Computed values

Crystal, Symmetry, Case, Theory, Remark, Result
h-BN, "P63/mmc, no. 194", "Si_B–Si_B center, q = +1, S = 1/2, approximately C1 symmetry, experimental lattice", HSE, -, net spin on all the B atoms 0.09 electrons; net spin on all the N atoms 0.31 electrons; net spin on all the Si atoms 0.60 electrons
hexagonal GaN, -, "B_Ga–F_i center, spin-1/2 center with charge 0, near-Cs symmetry", DD-PBE0 on HSE06 geometries, -, net spin on all the B atoms 0.01 electrons; net spin on all the F atoms 0.06 electrons; net spin on all the Ga atoms 0.01 electrons; net spin on all the N atoms 0.91 electrons
4H-SiC, P63mc, "B on Si's site next to F on C's site, 4H polytype, charge +1, spin 1/2, on the hexagonal site of Si and the quasi-cubic site of C, about C1 symmetry", PBEsol on HSE06 geometries, this charge is never the stable one, net spin on all the B atoms 0.06 electrons; net spin on all the C atoms 0.22 electrons; net spin on all the F atoms 0.10 electrons; net spin on all the Si atoms 0.62 electrons
sinoite (Si2N2O), -, "B_Si–C_N center, spin-1/2 center with charge -1 and roughly C1 symmetry", HSE, -, net spin on all the B atoms 0.00 electrons; net spin on all the C atoms 0.79 electrons; net spin on all the N atoms 0.08 electrons; net spin on all the O atoms 0.07 electrons; net spin on all the Si atoms 0.06 electrons